Compound	Symmetry	experiment	Method	Remark	ρ [g cm⁻³]
Ti$_{3}$TaN$_{2}$	Cmcm	-	r²SCAN	-	7.76
GeO$_{2}$	Cc	GeO2 (phase not stated): density = 4.228 g/cm³ (given as specific gravity)	r²SCAN	elastically unstable	3.59
Sr2SiSe2S2	P21/m	-	r²SCAN+rVV10	-	3.88
Ba$_{6}$Mn$_{5}$OS$_{15}$	C222$_{1}$	-	r²SCAN	-	4.36
Ru$_{2}$Ge$_{3}$	P-4c2	Ru2Ge3 (orthorhombic Ru2Ge3 type, Pbcn): density = 9.23 g/cm³ (X-ray density)	r²SCAN	-	9.14
CePt$_{5}$	P6/mmm	-	r²SCAN	-	16.7
Sr$_{2}$Ni$_{4}$Sn$_{3}$Sb	P-4m2	-	r²SCAN	-	7.10
Nb8Fe	Fmmm	-	r²SCAN	-	8.53